At the r²SCAN+rVV10 level, CsTlAgCl₄ (No. 63) shows an unscreened Drude plasma energy of 1.77 eV, a minimum principal-axis bare plasma energy ħω_p,min of 0.32 eV, a lowest volume plasmon energy Ep of 1.59 eV, a width of the transparent region above the plasmon frequency of 0.35 eV, a solar energy absorption of an opaque layer of 73 % and a visible light transmittance of a 10 nm film of 90 %.